First-principles data

As measured, unstrained Cu2ZnSnSe4 (I-4) has a band gap of 1.0 eV (direct). With HSE06, we obtain for kesterite CZTSe ((001) plane strained biaxially by +2%, remaining dimensions unchanged) a theoretical band-gap energy of 0.66 eV.
When BaTiO3 (tetragonal, P4mm) at ambient pressure is measured, the band gap is 3.2 eV. With vdW-DF-cx, we obtain for rhombohedral barium titanate (under an applied pressure of 4 GPa) a theoretical band-gap energy of 2.03 eV.